First-principles data

Hg5Zr11N7 [R3m], (0001) surface | r2SCAN meta-GGA | surface energy γ: 0.80 J m⁻²
NaPaPd₆(101) [No. 123] | r2SCAN meta-GGA | surface energy γ: 1.47 J m⁻²
Rb₂GeCl₄(201) [No. 62] | r2SCAN+rVV10 | surface energy γ: 0.23 J m⁻²
Mg₉Zn₃As₄Te₆(11-22) [No. 156] | r2SCAN+rVV10 | surface energy γ: 0.72 J m⁻²
Mg₅Zn₁₄ScO(OH)₂₀F₁₉(11-1) [No. 1] | r2SCAN meta-GGA | surface energy γ: 0.55 J m⁻²
Nb4N5 [I4/m], (310) surface | DFT (PBEsol) | surface energy γ: 1.49 J m⁻²
WAl₂C₃(100) [No. 36] | r2SCAN meta-GGA | surface energy γ: 1.76 J m⁻²
Nb₃Co₃CuInSn₂(121) [No. 44], NM calculation | r2SCAN meta-GGA (remark: may be polar) | surface energy γ: 2.18 J m⁻²
In₂GeS₄(011) [No. 74] | r2SCAN+rVV10 | surface energy γ: 0.41 J m⁻²
OsTeSe(110) [No. 198] | r2SCAN meta-GGA | surface energy γ: 1.33 J m⁻²
CsNi₂SiO₃(AsO₄) [No. 148], (0001) face | r2SCAN+U+rVV10 | surface energy γ: 0.16 J m⁻²
CaPd₄Al(110) [No. 65] | r2SCAN meta-GGA | surface energy γ: 1.28 J m⁻²
Pt₉Si₂As₆(111) [No. 225] | r2SCAN+rVV10 | surface energy γ: 1.12 J m⁻²
Li₂Sc₃Zr₅N₉(001) [No. 6] | r2SCAN meta-GGA | surface energy γ: 1.34 J m⁻²
Mg₂VN₃(010) [No. 36] | r2SCAN+rVV10 | surface energy γ: 1.88 J m⁻²
NaHf₃N₄(0001) [No. 194] | r2SCAN meta-GGA | surface energy γ: 0.94 J m⁻²